First-principles data

compound; space group; case; theory; remark; result
ZnNaP; P6_3/mmc; -; HSE; -; "calculated widest gap near the Fermi level 1.968 eV; calculated gap between filled and empty levels 1.968 eV"
VCoO4 (001); C2/m; 11.8 Å film; HSE; doubtful: it includes the strain energy of another functional's geometry; surface energy 0.89 J/m2
PdBaP (11-20); P6_3/mmc; 6.2 Å film; GGA-PBEsol; -; density of states within about 0.2 eV of the Fermi level 0.947 states/eV per atom
Pd4Pt; I4/m; -; HSE12s; -; calculated band gap 0.00 eV
Ga4Au2Sc3 (001); C2/m; 7.3 Å film; SG4; -; work function 4.02 eV
FeRu2HfC; P4/mmm; neutral v_Ru center, 30-atom cell; r²SCAN; -; "density of states within about 0.4 eV of the Fermi level 0.457 states/eV per atom; spin polarisation near the Fermi level -8.30 %; net spin moment of the cell 4.766 μB; largest spin moment on one atom 1.497 μB"
Ni2CoFe (11-20); P-3m1; 7.4 Å film; r2SCAN+rVV10; -; "density of states within about 0.2 eV of the Fermi level 0.987 states/eV per atom; spin polarisation near the Fermi level -66.75 %; largest spin moment on one atom 3.254 μB"
AlGa4InAs5N; P3; -; PET-MAD-S 1.6 (machine-learned potential); -; "transverse speed of sound in a polycrystal 2.837 km/s; elastic Debye temperature 339.4 K"
Al7CuNiPt3; Amm2; -; HSE; -; density of states within about 0.4 eV of the Fermi level 0.278 states/eV per atom
KGaSe2; C2/c; (001) surface, 10.7 Å film; SCAN+rVV10; -; ionization energy 5.57 eV
Ca2YZn3; P4/mmm; (110) surface, 7.6 Å film; GGA-PBEsol; doubtful; density of states within about 0.2 eV of the Fermi level 1.013 states/eV per atom
PbZrMg2; P4/mmm; -; HISS; -; volume 21.8 Å³/atom